Simulation summary

Formula	Case	Method	Remark	Result
gaseous PMe2(OiPr)	name: isopropoxydimethylphosphine	r2SCAN-D4//ωB97X-D3(BJ)	not checked against measurements	ionisation energy (vertical) 8.20 eV; IP_ad 7.27 eV
gaseous PMe2(SiMe3)	name: dimethyl(trimethylsilyl)phosphine	CCSD(T)//ωB97X-D3(BJ)	not checked against measurements	ionisation energy (vertical) 8.11 eV; IP_ad 7.37 eV
gaseous Fe(CO)3(py)	name: tricarbonyl(pyridine)iron	ωB97M-V//ωB97X-D3(BJ)	not checked against measurements	ionisation energy (vertical) 6.55 eV
gaseous PtCl2(cod)	name: dichloro(1,5-cyclooctadiene)platinum	PBE0-D3(BJ)//ωB97X-D3(BJ)	not checked against measurements	ionisation energy (vertical) 8.72 eV; IP_ad 8.65 eV; E(neutral) − E(anion) with both at the neutral equilibrium geometry 0.39 eV; adiabatic electron affinity (EA_a) 1.15 eV; VDE of the anion 1.90 eV
gaseous Co(CF3)(CO)4	name: tetracarbonyl(trifluoromethyl)cobalt	ωB97M-V//ωB97X-D3(BJ)	not checked against measurements; the double hybrid and the other functionals disagree	ionisation energy (vertical) 8.81 eV; IP_ad 7.91 eV; E(neutral) − E(anion) with both at the neutral equilibrium geometry 0.31 eV; adiabatic electron affinity (EA_a) 1.12 eV; VDE of the anion 2.18 eV
gaseous TiH(NHMe)3	name: hydridotris(methylamido)titanium	CCSD(T)//ωB97X-D3(BJ)	not checked against measurements	ionisation energy (vertical) 8.74 eV; adiabatic ionization energy (rearranged cation) 6.50 eV; adiabatic electron affinity (EA_a) 0.21 eV; VDE of the anion 0.76 eV
gaseous Pt(CO)3(py)	name: tricarbonyl(pyridine)platinum	r2SCAN-D4//ωB97X-D3(BJ)	not checked against measurements	ionisation energy (vertical) 8.03 eV; IP_ad 7.14 eV; adiabatic EA with the anion optimized to a complex of weakly interacting fragments 1.53 eV; E(neutral) − E(anion) at the optimised anion geometry (weakly bound fragments) 1.95 eV
gaseous Cr(CO)5(PF3)	name: pentacarbonyl(trifluorophosphine)chromium	B2GP-PLYP-D3(BJ)//ωB97X-D3(BJ)	not checked against measurements; the double hybrid and the other functionals disagree	ionisation energy (vertical) 9.49 eV; IP_ad 9.27 eV
gaseous Sc(vinyl)3	name: trivinylscandium	ωB97M-V//ωB97X-D3(BJ)	not checked against measurements	ionisation energy (vertical) 9.07 eV; adiabatic ionization energy (rearranged cation) 5.38 eV; AEA with rearrangement upon electron attachment 0.22 eV; vertical detachment energy of the rearranged negative ion 0.81 eV
gaseous LaCl3(NMe3)	name: trichloro(trimethylamine)lanthanum	ωB97M-V//ωB97X-D3(BJ)	not checked against measurements	ionisation energy (vertical) 10.55 eV; adiabatic ionization potential (cation consists of loosely bound fragments) 8.55 eV; adiabatic electron affinity (EA_a) 0.44 eV; VDE of the anion 1.05 eV
gaseous SiCl3(iPr-amd)	name: trichloro(N,N'-diisopropylacetamidinato)silane	B2GP-PLYP-D3(BJ)//ωB97X-D3(BJ)	not checked against measurements	ionisation energy (vertical) 8.71 eV; IP_ad 8.29 eV; adiabatic electron affinity (EA_a) 0.31 eV; VDE of the anion 1.68 eV
gaseous Sb(tBu)Cl2	name: (tert-butyl)dichloroantimony	ωB97M-V//ωB97X-D3(BJ)	not checked against measurements	ionisation energy (vertical) 9.02 eV; IP_ad 8.44 eV; adiabatic electron affinity (EA_a) 1.45 eV; VDE of the anion 3.04 eV
gaseous La(NEtMe)2(OH)	name: bis(ethylmethylamido)(hydroxo)lanthanum	B2GP-PLYP-D3(BJ)//ωB97X-D3(BJ)	not checked against measurements	ionisation energy (vertical) 7.11 eV; IP_ad 6.40 eV; E(neutral) − E(anion) with both at the neutral equilibrium geometry 0.23 eV; adiabatic electron affinity (EA_a) 0.37 eV; VDE of the anion 0.54 eV
gaseous Ni(CO)(PF3)	name: carbonyl(trifluorophosphine)nickel	CCSD(T)//ωB97X-D3(BJ)	not checked against measurements; a large triples correction	ionisation energy (vertical) 8.40 eV; IP_ad 7.77 eV
gaseous PdF(hfac)	name: fluoro(hexafluoroacetylacetonato)palladium	B2GP-PLYP-D3(BJ)//ωB97X-D3(BJ)	not checked against measurements; spin-contaminated	ionisation energy (vertical) 10.49 eV; IP_ad 10.09 eV
gaseous YCl2(OtBu)	name: (tert-butoxo)dichloroyttrium	B2GP-PLYP-D3(BJ)//ωB97X-D3(BJ)	not checked against measurements	ionisation energy (vertical) 10.26 eV; IP_ad 9.39 eV; E(neutral) − E(anion) with both at the neutral equilibrium geometry 0.93 eV; adiabatic electron affinity (EA_a) 1.08 eV; VDE of the anion 1.30 eV
gaseous NbF5(NCMe)	name: (acetonitrile)pentafluoroniobium	ωB97M-V//ωB97X-D3(BJ)	not checked against measurements; probably too low, as the hole spreads too widely	ionisation energy (vertical) 13.46 eV
gaseous Y(NMe2)2(OH)	name: bis(dimethylamido)(hydroxo)yttrium	ωB97M-V//ωB97X-D3(BJ)	not checked against measurements	ionisation energy (vertical) 7.54 eV; IP_ad 6.92 eV; E(neutral) − E(anion) with both at the neutral equilibrium geometry 0.02 eV; adiabatic electron affinity (EA_a) 0.28 eV; VDE of the anion 0.49 eV
gaseous WO2(NEt2)2	name: bis(diethylamido)dioxotungsten	r2SCAN-D4//ωB97X-D3(BJ)	not checked against measurements	ionisation energy (vertical) 7.68 eV; IP_ad 7.57 eV; adiabatic electron affinity (EA_a) 0.39 eV; VDE of the anion 1.36 eV
gaseous PtMe2(PMe3)	name: dimethyl(trimethylphosphine)platinum	ωB97M-V//ωB97X-D3(BJ)	not checked against measurements	ionisation energy (vertical) 7.66 eV; IP_ad 7.12 eV; E(neutral) − E(anion) with both at the neutral equilibrium geometry 0.06 eV; adiabatic electron affinity (EA_a) 0.37 eV; VDE of the anion 0.64 eV
gaseous NbPhF4	name: tetrafluoro(phenyl)niobium	PBE0-D3(BJ)//ωB97X-D3(BJ)	not checked against measurements	ionisation energy (vertical) 9.65 eV; IP_ad 9.22 eV; E(neutral) − E(anion) with both at the neutral equilibrium geometry 1.25 eV; adiabatic electron affinity (EA_a) 1.79 eV; VDE of the anion 2.31 eV
gaseous As(NEtMe)2(OH)	name: bis(ethylmethylamino)(hydroxy)arsine	PBE0-D3(BJ)//ωB97X-D3(BJ)	not checked against measurements	ionisation energy (vertical) 7.70 eV; IP_ad 7.14 eV
gaseous NbCl5(OMe2)	name: pentachloro(dimethyl ether)niobium	r2SCAN-D4//ωB97X-D3(BJ)	not checked against measurements	ionisation energy (vertical) 9.77 eV; IP_ad 9.36 eV; E(neutral) − E(anion) with both at the neutral equilibrium geometry 2.25 eV; adiabatic electron affinity (EA_a) 2.68 eV; VDE of the anion 2.81 eV
gaseous Hf(NMe2)(OH)3	name: (dimethylamido)trihydroxohafnium	CCSD(T)//ωB97X-D3(BJ)	not checked against measurements	ionisation energy (vertical) 8.11 eV; IP_ad 7.51 eV
gaseous Zr(OMe)4(PH3)	name: tetramethoxo(phosphine)zirconium	r2SCAN-D4//ωB97X-D3(BJ)	not checked against measurements	ionisation energy (vertical) 8.24 eV; adiabatic ionization potential (cation consists of loosely bound fragments) 7.48 eV
gaseous AsMe2(OiPr)	name: isopropoxydimethylarsine	ωB97M-V//ωB97X-D3(BJ)	not checked against measurements	ionisation energy (vertical) 8.71 eV; IP_ad 7.99 eV
gaseous Si(OMe)3(dmp)	name: (3-dimethylaminopropyl)trimethoxysilane	ωB97M-V//ωB97X-D3(BJ)	not checked against measurements	ionisation energy (vertical) 8.05 eV; IP_ad 7.19 eV